First-principles data

PET-OMat-S (machine-learned potential) gives ZrRuRhGa intermetallic [F4̄3m] (remark: without LO-TO splitting) a highest zone-center phonon frequency of 207 cm-1.
DFT (PBEsol) predicts that Ba₅Ga intermetallic [P4/mmm] (remark: without LO-TO splitting) has a highest zone-center phonon frequency of 99 cm-1.
DFT (PBEsol) predicts that Ba3Sr2In4 [P-3m1] (remark: without LO-TO splitting) has a highest zone-center phonon frequency of 114 cm-1.
EAM (force field) gives Ag₃Cu₂ intermetallic [P4mm] (remark: without LO-TO splitting) a highest zone-center phonon frequency of 238 cm-1.
DFT (PBEsol) predicts that PtAg3 [I4/mmm] (remark: without LO-TO splitting) has a highest zone-center phonon frequency of 190 cm-1.
DFT (PBEsol) predicts that MgHgZnS3 [Imm2] (remark: without LO-TO splitting) has a highest zone-center phonon frequency of 360 cm-1.
DFT (PBEsol) predicts that Mg₂HgZnSe₄ (magnesium mercury zinc selenide) [I4̄2m] (remark: without LO-TO splitting) has a highest zone-center phonon frequency of 286 cm-1.
SevenNet-0+D3(BJ) (machine-learned potential) predicts that Cs₂BaCd₂Se₄ (cesium barium cadmium selenide) [C2/m] (remark: without LO-TO splitting) has a highest zone-center phonon frequency of 177 cm-1.
SevenNet-l3i5 (machine-learned potential) gives Y2RuCo [Fm-3m] (remark: without LO-TO splitting) a highest zone-center phonon frequency of 177 cm-1.
PET-MAD-S 1.6 (machine-learned potential) predicts that Sr₂PtSn₆ intermetallic [P3̄m1] (remark: without LO-TO splitting) has a highest zone-center phonon frequency of 150 cm-1.
DFT (PBEsol) gives Zr₂AlSi₂ (zirconium aluminum silicide) [Immm] (remark: without LO-TO splitting) a highest zone-center phonon frequency of 440 cm-1.
MACE-MPA-0 (machine-learned potential) predicts that Zr6CN2 [P-31m] (remark: without LO-TO splitting) has a highest zone-center phonon frequency of 492 cm-1.